First-principles data

Task: estimate the r2SCAN result for Ag$_2$Au$_4$Sb in I4/mmm.
Answer: bare intraband plasma frequency ħω_p 6.18 eV, minimum principal-axis bare plasma energy ħω_p,min 6.06 eV, plasmonic figure of merit −ε′/ε″ at 633 nm 0.62, α$_s$ (opaque sample) 27 %, luminous transmittance T$_{lum}$ for a 10 nm thin film 22 % and hyperbolic bandwidth 0.00 eV

Q: What does r2SCAN give for CInY$_2$ in R$\bar{3}$m?
A: The bare intraband plasma frequency ħω_p is 3.38 eV, the minimum principal-axis bare plasma energy ħω_p,min is 1.96 eV, the lowest volume plasmon energy E$_p$ is 12.25 eV, the α$_s$ (opaque sample) is 51 %, the luminous transmittance T$_{lum}$ for a 10 nm thin film is 40 % and the hyperbolic bandwidth is 0.00 eV.